{"compound": "ruthenium interstitial in amorphous Sc₂O₃", "system": "charge state +1, averaged over the lowest-energy site in each cell", "method": "r²SCAN", "remark": "a learned potential made the glass", "Bader charge on the Ru atom [e]": 0.64, "total magnetization [μ_B]": 1}
{"compound": "GeSi₃", "space_group": "P4̄m2, #115", "system": "point defect Cr_Ge, ordered alloy", "method": "DD-RSH-CAM", "remark": "may be too deep; less sure for a partly filled d or f shell; this method missed its lab check", "Ec − ε(0/−1) [eV]": 0.26}
{"compound": "β-Si₃N₄(101̄0) with NH₂ and NH coverages of 4.5 and 4.5 nm⁻²", "system": "band of the Si-N stretch of NH2 bonded to Si (2 modes per cell) at the reacting site before the step N-H* + SiMe3(NMe2) → N-SiMe3* + HNMe2, lateral cell size 1.3 nm²", "method": "PBEsol", "remark": "not checked against measurements; rough, from few k-points", "infrared band strength per cell, summed over the two in-plane axes [km/mol]": 11}
{"compound": "substitutional Zn on an Si site near the amorphous SiO₂/amorphous InGaZnO₄ interface", "system": "distance to interface 1 = 1.0 Å, in a-SiO₂, O coordination number 4", "method": "HISS", "remark": "one site in one model; a metastable level in HSE06; not converged with the cell's size; the same calculation in HSE06 missed its lab check", "trap energy ET − EV for the 0/-1 transition, with respect to the a-InGaZnO₄ valence band [eV]": 1.03, "trap energy ET − EV for the -1/-2 transition, with respect to the a-InGaZnO₄ valence band [eV]": 1.69}